r2SCAN+D3(BJ) run on monoclinic TiHf₂S₃Se₃ (Cm), -0.75% (001) biaxial strain finished: energy relative to the unstrained cell = 1.484 meV/atom, mean in-plane stress, positive in tension = -1.269 GPa
vdW-DF run on rhombohedral magnesium iodide (R3̄m), (0001) biaxial strain, ε∥ = -2.4%, ε⊥ = 0 finished: lowest optical phonon at the zone centre (negative if imaginary) = 62.65 cm⁻¹
DFT (PBEsol) run on AlN (P-6m2) finished: density = 3.829 g/cm³, mean distance to the nearest neighbour = 2.077 Å, lattice constant a = 2.824 Å, lattice constant c = 2.574 Å, shortest distance from Al to another atom = 2.077 Å; vs measured: AlN (point group 6mm, P63mc): density 3.26 g/cm³
vdW-DF-cx run on monoclinic ordered AgCl₀.₈Br₀.₂ (C2/m) finished: computed smallest direct gap = 1.233 eV
MACE-MPA-0 (machine-learned potential) run on tetragonal Al₃Ga₄As₆Sb (I4̄m2) finished: volume = 24.4 Å³/atom
DFT (PBE) run on L12 NiPt3 (Pm-3m) (remark: not the ground state) finished: density = 18.36 g/cm³, mean distance to the nearest neighbour = 2.741 Å, lattice constant a = 3.876 Å, mean distance from the Ni site to its 12 nearest neighbours = 2.741 Å
PBE+U run on CsK2VF7 (P4/mbm) finished: largest spin moment on one atom = 0.980 μB
DFT-LDA run on rhombohedral ordered AlAs₀.₅Sb₀.₅ (R3m) finished: elastic constant C13 = 32.60 GPa, elastic constant C33 = 127.8 GPa, elastic constant C44 = 32.24 GPa
PET-MAD-S 1.6 (machine-learned potential) run on rhombohedral ordered GaAs₀.₂Sb₀.₈ (R3m), (101̄0) biaxial strain, ε∥ = +2%, ε⊥ = 0 finished: energy relative to the unstrained cell = 8.360 meV/atom, mean in-plane stress, positive in tension = 2.313 GPa
MACE-MPA-0 (machine-learned potential) run on orthorhombic ordered Ta₀.₂₅Nb₀.₇₅C (Cmmm), +2% (001) biaxial strain finished: volume = 11.7 Å³/atom
DFT (PBEsol) run on matlockite-type BaFCl (P4/nmm), with the lattice vectors of BaFBr finished: static dielectric constant = 12.3
r2SCAN meta-GGA run on Ge2SbGaTe5 (P3m1), P3m1 order with 10% unlike pairs (remark: doubtful: it includes the strain energy of another functional's geometry) finished: formation energy = -0.09 eV/atom